Simulation summary

Formula, Symmetry, System, Theory, Remark, Result
CuAu-ordered CuInS2, P-4m2, "Mn substituting for Cu, 1 in 8", r²SCAN+rVV10, "doubtful: the moment doesn't fit the electron count, so bands are partly filled on this k-mesh", net spin moment of the cell 4.966 μB; largest spin moment on one atom 4.283 μB
α-silver gallium oxide, -, "Pd_Ga defect, 1-in-7 replacement", r²SCAN+rVV10, -, net spin moment of the cell 0.935 μB; largest spin moment on one atom 0.573 μB
8H-zinc sulfide, -, "Ti_Zn defect (site 4 of 4), 1-in-24 replacement", r²SCAN+D3(BJ), -, net spin moment of the cell 2 μB; largest spin moment on one atom 1.477 μB
rubidium hydrogen selenate, P1, "F_O defect (site 5 of 12), x_F = 4.17%", WC, -, net spin moment of the cell 1 μB; largest spin moment on one atom 0.262 μB
ThNF, R-3m, "Ta substituting for Th, 1 in 8", r²SCAN, -, net spin moment of the cell 1 μB; largest spin moment on one atom 0.043 μB
zinc-blende beryllium selenide, -, "Pt_Be defect, 1-in-27 replacement", GGA-PBEsol, -, net spin moment of the cell 2 μB; largest spin moment on one atom 0.725 μB
3R-silver indium oxide, -, "Re_Ag defect, 1-in-7 replacement", SOGGA11, "doubtful: a missing or small moment may come from starting with too little spin, or none", net spin moment of the cell 0.000 μB; largest spin moment on one atom 0.000 μB
Li₂AgMnCl₆, P1, "Clᵢ× defect, calculated in a cell of 30 atoms", r²SCAN+rVV10, -, net spin moment of the cell 11 μB; largest spin moment on one atom 3.781 μB
AgCd2GaSe4, I-42m, "Ge substituting for Ga, 1 in 5", r²SCAN, "doubtful: the moment doesn't fit the electron count, so bands are partly filled on this k-mesh", net spin moment of the cell 0.750 μB; largest spin moment on one atom 0.124 μB
NaN3, R-3m, "O substituting for N (4-fold site), 1 in 39", AM05, -, net spin moment of the cell 1 μB; largest spin moment on one atom 0.327 μB
FeCoGa₂, P4/mmm, "Vac_Ga× defect, calculated in a cell of 32 atoms", r²SCAN, doubtful, net spin moment of the cell 24.49 μB
Al6BP7, R3m, "neutral P interstitial, 42-atom cell", PBEsol+D3(BJ), doubtful, net spin moment of the cell 0.125 μB; largest spin moment on one atom 0.013 μB
rock-salt CaO, Fm-3m, "Ir substituting for Ca, 1 in 16", DFT-LDA, -, net spin moment of the cell 1 μB; largest spin moment on one atom 0.700 μB
Cs₂KMoF₆, Fm3̄m, "Csᵢ× defect, calculated in a cell of 30 atoms", r²SCAN, -, net spin moment of the cell 8 μB; largest spin moment on one atom 1.943 μB
CdSiP2, I-42d, "Bi substituting for Cd, 1 in 10", r²SCAN+rVV10, -, net spin moment of the cell 0.926 μB; largest spin moment on one atom 0.183 μB
BiInSb₂Te₆, -, "As_Te defect (next to 1 In and 2 Sb) in a sheet, 1-in-12 replacement", HLE17, doubtful, net spin moment of the cell 1 μB